Simulation summary

Ca2Pt9Be4B2 in P6/mmm by DFT (PBE) → volume 15.5 Å³/atom
rhombohedral Ni2O3 in R-3, rhombohedral by r2SCAN+U → density 6.04 g cm⁻³; vs observed: Ni2O3 (phase not stated): density = 4.83 g/cm³
Tl2P2S6 in Immm by HSE06 hybrid DFT → calculated band gap 2.63 eV
cubic Co21B6Sb2 in Fm-3m, cubic by r2SCAN meta-GGA (remark: the magnetic order is undecided) → maximum local magnetic moment 2.11 μB, saturation magnetization 1.00 T, unsigned degree of spin polarisation at E_F 40 %